crystal & theory & remark & min. Rh-Rh interatomic distance, d$_{min}$ [Å] \\
\hline
Σ21 (541)[-111] symmetric tilt grain boundary in fcc Rh & r2SCAN meta-GGA & a lower structure may exist & 2.34 \\